[GGA-PBE] ordered In0.2Ga0.4Al0.4P (space group Imm2): directional harmonic mean hole mass ⟨1/mh*⟩⁻¹ = 0.409 m₀
[revTPSS] Nb2O5 (space group Pbam), -0.5% uniaxial strain along [010]: directional harmonic mean hole mass ⟨1/mh*⟩⁻¹ = 4.170 m₀
[GGA-PBEsol] ordered Ba0.5Sr0.5TiO3 (space group I4mm), +4.5% uniaxial strain along [100]: directional harmonic mean hole mass ⟨1/mh*⟩⁻¹ = 1.177 m₀, E_strain = 19.77 meV/atom, uniaxial stress (tension positive) = 11.61 GPa
[r²SCAN] Ca3Mn2O7 (space group Cmcm), -3.6% uniaxial strain along [001]: directional harmonic mean hole mass ⟨1/mh*⟩⁻¹ = 1.817 m₀, highest spin moment of any atom = 2.616 μ_B
[PBE+D3] Mg2TlAlCl8 (space group Cmmm), at 1.5 GPa (remark: doubtful): directional harmonic mean hole mass ⟨1/mh*⟩⁻¹ = 0.603 m₀
[r²SCAN] Ca2ZrSnO6 (space group I4/m) (remark: doubtful): directional harmonic mean hole mass ⟨1/mh*⟩⁻¹ = 1.523 m₀
[revPBE] ordered MgSn0.5Ge0.5O3 (space group R3) (remark: doubtful): directional harmonic mean hole mass ⟨1/mh*⟩⁻¹ = 1.978 m₀
[GGA-PBE] ordered AlP0.5As0.5 (space group Cc): directional harmonic mean hole mass ⟨1/mh*⟩⁻¹ = 0.292 m₀
[GGA-PBEsol] LiYSe2 (space group R-3m): directional harmonic mean hole mass ⟨1/mh*⟩⁻¹ = 0.582 m₀
[GGA-PBEsol] Ta2Nb4O15 (space group Cm): directional harmonic mean hole mass ⟨1/mh*⟩⁻¹ = 2.022 m₀
[PBE+D3(BJ)] cotunnite-type CaH2 (space group Pnma), -1.6% biaxial strain in the (010) plane (remark: doubtful): directional harmonic mean hole mass ⟨1/mh*⟩⁻¹ = 2.599 m₀
[GGA-PBE] TiWO5 (space group Pmn21): directional harmonic mean hole mass ⟨1/mh*⟩⁻¹ = 2.325 m₀
[TASK] ordered MgSn0.5Si0.5N2 (space group I-4): directional harmonic mean hole mass ⟨1/mh*⟩⁻¹ = 1.217 m₀
[GGA-PBE] SnHf5N8 (space group R-3m), -3% biaxial strain in the (0001) plane: directional harmonic mean hole mass ⟨1/mh*⟩⁻¹ = 0.636 m₀, average in-plane stress (tensile positive) = -12.62 GPa
[GGA-PBEsol] ordered AlP0.25Sb0.25As0.5 (space group I-4), +2.4% biaxial strain in the (110) plane, other dimensions held: directional harmonic mean hole mass ⟨1/mh*⟩⁻¹ = 0.218 m₀, E_strain = 13.43 meV/atom, average in-plane stress (tensile positive) = 3.654 GPa
[r²SCAN] InAlO3 (space group R32) (remark: doubtful): directional harmonic mean hole mass ⟨1/mh*⟩⁻¹ = 1.745 m₀
[GGA-PBEsol] ordered Cd0.25Zn0.75S0.75Se0.25 (space group P3m1): directional harmonic mean hole mass ⟨1/mh*⟩⁻¹ = 0.339 m₀, isotropic shear modulus μ (Hill approximation) = 26.13 GPa, E_Hill = 69.62 GPa, second-order elastic constant C11 = 104.3 GPa, second-order elastic constant C12 = 52.83 GPa
[GGA-PBEsol] 27R-SiC: directional harmonic mean hole mass ⟨1/mh*⟩⁻¹ = 0.622 m₀; vs lab value: SiC (α, hexagonal, P63mc): hole mass 1 m_e
[GLLB-SC] HfZrSeS3O2, freestanding sheet (remark: doubtful): directional harmonic mean hole mass ⟨1/mh*⟩⁻¹ = 0.445 m₀
[DFT-LDA] Rb5SeCl3 (space group P-62m) (remark: doubtful): directional harmonic mean hole mass ⟨1/mh*⟩⁻¹ = 1.526 m₀
[GGA-PBE] GeSi2N4 (space group Pm), +1% uniaxial strain along [100] (remark: doubtful): directional harmonic mean hole mass ⟨1/mh*⟩⁻¹ = 1.270 m₀
[r²SCAN] K2TaBiO6 (space group Fm-3m) (remark: doubtful): directional harmonic mean hole mass ⟨1/mh*⟩⁻¹ = 1.425 m₀
[GFN1-xTB (tight binding)] TiO2(B) (space group C2/m), +1.5% biaxial strain in the (100) plane, other dimensions held (remark: doubtful): directional harmonic mean hole mass ⟨1/mh*⟩⁻¹ = 3.205 m₀; vs lab value: unstrained TiO2 (anatase, I41/amd): hole mass 0.8 m_e (298 K)
[GGA-PBEsol] ordered ZnS0.6Te0.4 (space group C2): directional harmonic mean hole mass ⟨1/mh*⟩⁻¹ = 0.304 m₀
[r²SCAN] Ga4P3As (space group Amm2), at 6 GPa: directional harmonic mean hole mass ⟨1/mh*⟩⁻¹ = 0.216 m₀
[GGA-PBE] Sc5GaN6 (space group C2/m): directional harmonic mean hole mass ⟨1/mh*⟩⁻¹ = 0.433 m₀
[GGA-PBEsol] KLaSn2O6 (space group Amm2), -2% biaxial strain in the (010) plane (remark: doubtful): directional harmonic mean hole mass ⟨1/mh*⟩⁻¹ = 1.711 m₀
[PBE+D3(BJ)] ordered In0.5Ga0.5S (space group R3m), -2% biaxial strain in the (0001) plane: directional harmonic mean hole mass ⟨1/mh*⟩⁻¹ = 0.360 m₀, E_strain = 7.069 meV/atom, average in-plane stress (tensile positive) = -2.375 GPa
[GGA-PBE] Ba2TiSnO6 (space group P4/mmm), -2% biaxial strain in the (110) plane (remark: doubtful): directional harmonic mean hole mass ⟨1/mh*⟩⁻¹ = 1.152 m₀, E_strain = 11.97 meV/atom
[GGA-PBE] Al2Ga2P3As (space group Pm), at 1 GPa: directional harmonic mean hole mass ⟨1/mh*⟩⁻¹ = 0.292 m₀
[GLLB-SC] GeSiN2O (space group P21) (remark: doubtful): directional harmonic mean hole mass ⟨1/mh*⟩⁻¹ = 2.196 m₀
[GGA-PBE] Mg2GeSiN4 (space group Pc), +1.2% uniaxial strain along [100]: directional harmonic mean hole mass ⟨1/mh*⟩⁻¹ = 1.671 m₀